Simulation summary

HSE06 run on InO [I4/mmm] finished: calculated least direct gap = 1.64 eV
r2SCAN run on WTaC₂ [P4/mmm] finished: magnetic moment = 0.0 μB per atom
Eliashberg theory (on r²SCAN's linear response, with PBEsol's spin-orbit correction) run on Pb₂PtNi [P-3m1], spin-orbit: if heavy finished: superconducting temperature by isotropic Eliashberg theory in r2SCAN, with any correction for spin-orbit coupling = 0.0 K, superconducting temperature by anisotropic Eliashberg theory in r2SCAN, with any correction for spin-orbit coupling = 0.0 K, electron-phonon coupling λ in r2SCAN, with any correction for spin-orbit coupling = 0.37, logarithmic mean energy of the phonons that couple in r2SCAN, with any correction for spin-orbit coupling = 9.7 meV, Sommerfeld coefficient γ in r2SCAN, with any correction for spin-orbit coupling = 5.86 mJ/(mol K²), product of λ and the phonons' mean square energy = 52 meV²
r²SCAN+rVV10 run on Ba₄GeSb₄ [P-43n], temperature: 300 finished: lattice thermal conductivity along c at 300 K by the Boltzmann equation in r2SCAN = 1.29 W/(m K)